First-principles data

formula  symmetry  case  experimental value  functional  result
Ba2Ta4Se5S3  Cm, monoclinic  -  -  r2SCAN+rVV10  density 7.50 g/cm³; energy above competing phases 26 meV/atom; cohesive energy 5.76 eV/atom
RbNa2H3  Immm, orthorhombic  -  -  r2SCAN  density 2.03 g/cm³; energy above competing phases 14 meV/atom; cohesive energy 1.91 eV/atom
Rb3CuC4  P6_3/mmc, hexagonal  -  -  r2SCAN  density 2.84 g/cm³; energy above competing phases 259 meV/atom; cohesive energy 4.35 eV/atom
Si2O(SO4)3  P6322  -  -  r2SCAN  density 1.97 g/cm³; cohesive energy 4.81 eV/atom
KNaTe  P63/mmc  -  -  r2SCAN  density 3.12 g/cm³; energy above competing phases 44 meV/atom; cohesive energy 2.57 eV/atom
CuCo2O4  I41/amd  -  -  r2SCAN  density 6.35 g/cm³; energy above competing phases -8 meV/atom; cohesive energy 4.72 eV/atom
Cs3Sb7  P63mc  -  -  r2SCAN  density 3.05 g/cm³; energy above competing phases 30 meV/atom; cohesive energy 2.37 eV/atom
TaNbReB  Amm2, orthorhombic  -  -  r2SCAN  density 14.14 g/cm³; energy above competing phases 37 meV/atom; cohesive energy 7.67 eV/atom; states at Fermi level 0.24 per eV per atom
TiTa2GaC2  P6_3/mmc, hexagonal  without spin polarization  -  PBE  density 10.72 g/cm³; cohesive energy 7.33 eV/atom; states at Fermi level 0.32 per eV per atom
Zr5HgSb3  P6_3/mcm, hexagonal  -  -  r2SCAN  density 8.64 g/cm³; energy above competing phases -55 meV/atom; cohesive energy 4.81 eV/atom; states at Fermi level 0.44 per eV per atom
Ti2TcCoB2  P21/m  -  -  PBEsol  density 6.97 g/cm³; states at Fermi level 0.75 per eV per atom
NiCrO(AsO4)  C2/c, monoclinic  -  -  r2SCAN+U  density 4.80 g/cm³; energy above competing phases 25 meV/atom
Ba5Co5O14  P-3m1  -  -  r2SCAN+U  density 6.06 g/cm³; energy above competing phases 1 meV/atom
Cs3MnS4  I-43m, cubic  -  -  PBE  density 3.27 g/cm³; energy above competing phases 43 meV/atom; cohesive energy 3.20 eV/atom
PdPtAu  Cmcm, orthorhombic  -  -  r2SCAN  density 17.40 g/cm³; energy above competing phases 41 meV/atom; cohesive energy 4.42 eV/atom; states at Fermi level 1.20 per eV per atom
ordered Zr0.5Ti0.5O2  I-42m, tetragonal  without spin polarization  Zr0.5Ti0.5O2 (orthorhombic, Pbcn): density 5.15 g/cm³ (theoretical density from unit cell)  r2SCAN  density 5.36 g/cm³; cohesive energy 7.04 eV/atom
MnCrS2  C2/m, monoclinic  -  -  r2SCAN  density 4.15 g/cm³; energy above competing phases 59 meV/atom; cohesive energy 4.12 eV/atom
NaLi2As  Fm-3m, cubic  -  -  r2SCAN+rVV10  density 2.87 g/cm³; energy above competing phases 10 meV/atom; cohesive energy 2.57 eV/atom
Cs6V2Cl5F7  P4/mmm  -  -  r2SCAN+U  density 4.02 g/cm³; energy above competing phases 19 meV/atom
NdVO4  I41/amd  -  -  r2SCAN  density 4.93 g/cm³; energy above competing phases -252 meV/atom
B4CO4  Cc, monoclinic  -  -  r2SCAN  density 3.27 g/cm³; energy above competing phases 64 meV/atom; cohesive energy 6.71 eV/atom
PaTaO5  Pmma  -  -  r2SCAN  density 8.22 g/cm³; energy above competing phases 41 meV/atom; cohesive energy 7.53 eV/atom
GdAu  Pm-3m  -  -  PBE  density 12.13 g/cm³; energy above competing phases 26 meV/atom; cohesive energy 4.21 eV/atom; states at Fermi level 0.73 per eV per atom
LiPdS  Cmme, orthorhombic  -  -  r2SCAN  density 4.81 g/cm³; energy above competing phases 188 meV/atom; cohesive energy 3.61 eV/atom; states at Fermi level 0.35 per eV per atom
Mo3O8  Cmmm, orthorhombic  -  -  r2SCAN  density 4.72 g/cm³; energy above competing phases 32 meV/atom; cohesive energy 5.68 eV/atom; states at Fermi level 0.24 per eV per atom
Li3Be2B  R-3m, rhombohedral  without spin polarization  -  r2SCAN  density 0.93 g/cm³; cohesive energy 3.10 eV/atom; states at Fermi level 0.25 per eV per atom
Li3CoAl  P4mm, tetragonal  -  -  PBE  density 2.23 g/cm³; energy above competing phases 53 meV/atom; cohesive energy 2.84 eV/atom; states at Fermi level 0.49 per eV per atom
SbAs3Se6  Cm  -  -  r2SCAN+rVV10  density 5.47 g/cm³; cohesive energy 2.96 eV/atom
Fe2CrO3F3  P-3  -  -  r2SCAN+U  density 4.32 g/cm³; energy above competing phases 58 meV/atom
Ce2Ni5Zn2  R-3m, rhombohedral  -  -  PBE  density 8.52 g/cm³; energy above competing phases 39 meV/atom; cohesive energy 4.22 eV/atom; states at Fermi level 1.27 per eV per atom
Na2LaSbO  P4/mmm, tetragonal  -  -  PBE  density 4.79 g/cm³; cohesive energy 3.91 eV/atom; states at Fermi level 0.02 per eV per atom
Fe4O5  Cmcm, orthorhombic  -  -  r2SCAN+U  density 5.57 g/cm³; energy above competing phases 85 meV/atom; states at Fermi level 0.14 per eV per atom